First-principles data

r²SCAN predicts that SrPtAuSb2 (P21/m) has a total DOS at the Fermi energy calculated with SOC of 0.26 per eV per atom. r²SCAN gives HfNb2Mo8 (C2/m, monoclinic) a total DOS at the Fermi energy calculated with SOC of 0.50 per eV per atom. r²SCAN predicts that Au5Sb3 (P4/mmm) has a total DOS at the Fermi energy calculated with SOC of 0.36 per eV per atom. r2SCAN+rVV10 predicts that Sr3PtBi2 (Pnma, orthorhombic) has a total DOS at the Fermi energy calculated with SOC of 0.04 per eV per atom. r²SCAN gives Mg2Zr2Pt3 (R3m, rhombohedral) a total DOS at the Fermi energy calculated with SOC of 0.19 per eV per atom and a cohesive energy per atom with spin-orbit coupling (SOC) of 5.24 eV atom⁻¹. r2SCAN+rVV10 gives Ag5Si2Te7 (Cc, monoclinic) a total DOS at the Fermi energy calculated with SOC of 0.34 per eV per atom. r²SCAN gives La4Pd12Sn (Im-3m) a total DOS at the Fermi energy calculated with SOC of 0.30 per eV per atom. r²SCAN gives Ba3Au4Ge4 (Immm, orthorhombic) a total DOS at the Fermi energy calculated with SOC of 0.50 per eV per atom. r2SCAN+rVV10 predicts that Sr2LaIn2Sb4 (C2/m, monoclinic) has a total DOS at the Fermi energy calculated with SOC of 0.48 per eV per atom. r²SCAN predicts that PtZnSn (Pnma, orthorhombic) has a total DOS at the Fermi energy calculated with SOC of 0.37 per eV per atom. r²SCAN predicts that La2Ni9Sb (Cmmm, orthorhombic) has a total DOS at the Fermi energy calculated with SOC of 0.65 per eV per atom. r2SCAN+rVV10 gives RbK3Pt2As2 (Pm, monoclinic) a total DOS at the Fermi energy calculated with SOC of 0.33 per eV per atom.